[TM] MgRh₃B (magnesium rhodium boride) (Amm2, #38): E_form = -0.3 eV atom⁻¹
[PET-OMat-S (machine-learned potential)] Ag₄InBi₃Sb₄ (silver indium bismuth antimonide) (Pm, #6): E_form = 0.1 eV atom⁻¹